* TaMoPt8 (Cmmm, no. 65): EAM (force field) lowest zone-center optical phonon frequency (negative if imaginary) 54.55 1/cm
* InGaAl5P7 (R3m, no. 160): PET-OMat-S (machine-learned potential) lowest zone-center optical phonon frequency (negative if imaginary) 41.59 1/cm
* KBaBi (P-62m, no. 189): N12 lowest zone-center optical phonon frequency (negative if imaginary) 42.04 1/cm
* Pb2Sn2AsSb3 (C2/m, no. 12): PET-OMAD-S (machine-learned potential) lowest zone-center optical phonon frequency (negative if imaginary) 50.41 1/cm
* Pb2UP2O10 (C2/m): DFT-PBEsol lowest zone-center optical phonon frequency (negative if imaginary) -71.56 1/cm, average high-frequency dielectric constant 3.530, isotropically averaged refractive index n(λ → ∞) 1.879
* Hg2InBi5 (Cm, no. 8): PET-OMat-S (machine-learned potential) (remark: doubtful: it relaxed to a cell whose proportions differ from the given one's by over 8%) lowest zone-center optical phonon frequency (negative if imaginary) 18.08 1/cm
* Tl2CrFCl3 (Immm, no. 71): CHGNet 0.3.0 (machine-learned potential) lowest zone-center optical phonon frequency (negative if imaginary) 15.16 1/cm
* Zr4IrRh3As4 (P-43m, no. 215): PET-OMAD-S+D3(BJ) (machine-learned potential) lowest zone-center optical phonon frequency (negative if imaginary) 117.8 1/cm
* ScPd6Sn2 (P-62m): PET-MAD-S 1.6 (machine-learned potential) lowest zone-center optical phonon frequency (negative if imaginary) 49.79 1/cm
* C10H2CuF12O4 (P-1, no. 2), under 2 GPa pressure: rVV10 lowest zone-center optical phonon frequency (negative if imaginary) 41.02 1/cm
* Ti2TaVGe2 (Immm, no. 71): DFT-PBEsol lowest zone-center optical phonon frequency (negative if imaginary) 120.6 1/cm
* Co6CdCu2Si3 (Cmmm): DFT-PBEsol lowest zone-center optical phonon frequency (negative if imaginary) 128.4 1/cm
* RhCo3N (Pm-3m, no. 221): PET-OMat-S (machine-learned potential) lowest zone-center optical phonon frequency (negative if imaginary) 110.6 1/cm
* NbAu7 (Fm-3m, no. 225): DFT-HSE06 lowest zone-center optical phonon frequency (negative if imaginary) 45.02 1/cm
* COS (R3m, no. 160), under 0.5 GPa pressure: DFT (LDA) lowest zone-center optical phonon frequency (negative if imaginary) 126.1 1/cm
* TlVBr6 (F-43m, no. 216): DFT-PBEsol lowest zone-center optical phonon frequency (negative if imaginary) -35.63 1/cm, threshold energy for strong absorption (10 per micrometer) 0.769 eV, R(589 nm) 9.872 %, Im(ñ) at 589 nm 0.210, index of refraction n for 193 nm light 1.239, Im(ñ) at 193 nm 0.837